Simulation summary

formula, functional, valence offset (film less substrate) [eV], conduction offset (film less substrate) [eV]
"GeSb2Te4 (0001) (R-3m)/ZnS (10-10) (P6_3mc) [4H polytype] interface, coincidence cell 3", r2SCAN+rVV10 with HSE06 band edges, 1.68, -1.53